Computed values

We ran SevenNet-0 (machine-learned potential) on uranium bismuth telluride (UBiTe) (space group P4/nmm, #129) and found that its mean atomic volume is 29.9 A^3/atom.